First-principles data

Calculations on intact adsorbed 3-hexyne on O(2×2)/Ru(0001) surface with hcp-site O at 1/4 ML coverage (adsorbate coverage of 0.99 per nm²) with r²SCAN on r²SCAN+rVV10 geometries yield a work function after adsorption of 4.14 eV.